Simulation summary

Calculations on Ba2AgAuAs2 [P-6m2] with r2SCAN yield an a of 4.599 Å, a c lattice constant of 9.071 Å, a ρ_calc of 7.290 g/cm³, a mean distance to the closest neighbouring atom of 2.933 Å and a min. internuclear distance of 2.655 Å. Calculations on Al replacing In (site 1 of 2) in In3Te4 [R-3m] (substitution level 1/12) with HSE12 (remark: doubtful) yield a DOS near E_F (about ±0.4 eV) of 0.187 states/eV per atom. With r2SCAN, we obtain for ZnInAlO4 [Cmcm] an a of 5.768 Å, a lattice constant b of 8.794 Å and a c lattice constant of 6.349 Å. Calculations on Fe replacing Ag in γ-CuTi-type TiAg (substitution level 1/16) with r2SCAN yield a substitutional energy of 0.94 eV.